Simulation summary

## Ga4GeS8 (110) surface (#12), 7.0 Å slab
r2SCAN meta-GGA results
remark: doubtful: it includes the strain energy of another functional's geometry
surface energy σ: 0.0 J/m2

## NbTiSi4 (010) surface (#38), 7.0 Å slab
DFT (PBEsol) results
surface energy σ: 2.1 J/m2